Calculated properties

- Cu2ZnSnS4 in I-42m, tetragonal: hybrid DFT (HSE06) calculated widest band gap in the vicinity of the Fermi level 1.164 eV, calculated occupied-unoccupied gap 1.164 eV
- YSc4AlN6 in Pm, monoclinic, neutral Y-on-Sc antisite (site 1 of 4), supercell of 24 atoms: DFT (r2SCAN) average outward displacement of the defect's nearest neighbors 0.062 Å, maximum change in position of a host atom 0.088 Å
- NbAu2 (001) in Cmcm, orthorhombic, 9.6-Å-thick slab: hybrid DFT (HSE06) (remark: doubtful: the cells may differ in a second way, such as a distortion that only some of them made, so their differences needn't come from the stated change) electronic DOS in a window of about ±0.2 eV centered on the Fermi energy 0.371 states/eV per atom
- Ti3TaRu4 in P4/mmm, tetragonal, neutral Ta-on-Ti antisite (8-fold site), supercell of 32 atoms: r²SCAN+D3(BJ)+SOC electronic DOS in a window of about ±0.4 eV centered on the Fermi energy 0.672 states/eV per atom